Within AM05, VAgGa (P4/nmm) is found to have a calculated band-gap energy of 0.00 eV.
Within DD-r2SCANH, monoclinic Sc2InAl2N5 (C2/m, No. 12) is found to have a calculated band-gap energy of 3.23 eV.
Within HISS, orthorhombic NbW3 (Immm, No. 71) (under 6 GPa) is found to have a calculated band-gap energy of 0.00 eV.
SnPb4SeTe4 (C2/m) was studied in PBEsol, where its calculated band-gap energy equals 0.29 eV.